With DFT-PBE, we obtain for the CuPt-ordered AlGaAs₂ (112̄0) surface [R3m] (4.1 Å film) an electron affinity χ of 3.7 eV.
With AM05, we obtain for a B dopant on a Si site (B_Si) in HfSiO₄ (hafnium silicate) [I4̄m2] (under +1% of biaxial strain in the (001) plane (on the ordered crystal's own axes), 1 in 4) a total spin moment per cell of 1 μ_B and a maximum local spin moment of 0.195 μ_B.
With DFT-PBEsol, we obtain for a film with its surfaces parallel to the (112̄0) planes of TaN (tantalum nitride) (about 9 Å thick, with V for the outermost Ta) a workfunction of 4.1 eV.
Calculations on the rhombohedral indium oxide (0001) surface (7.4 Å film) with DFT-PBE yield an electron affinity χ of 5.1 eV. As measured, In2O3 (Ia-3) has an electron affinity of 4.5 eV.
Calculations on Ga₃TlGe₄Te₄ [Cm] with PET-OMat-S+D3(BJ) (machine-learned potential) yield a volume of 29 Å^3/atom.
With DFT-PBE, we obtain for a Sb dopant on a Pt site (Sb_Pt) in PtSeTe [P3m1] (25% Sb) a mean density of states in a window of roughly ±0.4 eV centred on E_F of 0.389 states/eV per atom.
Calculations on the rock-salt tantalum carbide (001) surface [Fm3̄m] (9.0 Å film) with DFT-PBE yield a mean density of states in a window of roughly ±0.2 eV centred on E_F of 0.303 states/eV per atom.
With DFT-PBE, we obtain for a sheet of AlGaSeS an average in-plane Young's modulus of the sheet of 70.15 N/m.
With DFT (LDA), we obtain for the In₂Au (110) surface [Fm3̄m] (9.2 Å film) (remark: doubtful: it includes the strain energy of another functional's geometry) a specific surface energy of 0.9 J/m².
With PBE+D3(BJ), we obtain for a two-dimensional crystal of SnSeS [P1] (2 layers) a mean nearest-neighbor separation of 2.625 Å, a thickness between the outermost atoms of 9.193 Å and an average spacing between adjacent layers of 5.949 Å.
With DFT (LDA), we obtain for a Ni dopant on a Cu site (Ni_Cu) in CuMgAs [P4/nmm] (1 in 8) (remark: doubtful) a mean density of states in a window of roughly ±0.4 eV centred on E_F of 0.171 states/eV per atom.
With vdW-DF-cx, we obtain for neutral interstitial Si (Siᵢ) in SiC (silicon carbide) [P3m1] (40-atom cell) a maximum local spin moment of 0.001 μ_B.
Calculations on AlWN₂ [P3m1] with SevenNet-0 (machine-learned potential) yield a volume of 12 Å^3/atom.
With DFT-PBE, we obtain for Heusler LiAg2Sn [Fm-3m] (remark: doubtful: it includes the strain energy of another functional's geometry) a formation energy of -0.2 eV per atom.
With DFT-HSE06, we obtain for ScBiO2Te [Fmm2] (under -2% of biaxial strain in the (110) plane (on the ordered crystal's own axes)) a theoretical largest energy gap near the Fermi level of 1.367 eV and a theoretical energy of the lowest unoccupied state relative to the highest occupied state of 1.367 eV.
With DFT-PBEsol, we obtain for the ScYN₂ (010) surface [C2/m] (5.0 Å film) a theoretical electronic band gap of 0.2 eV.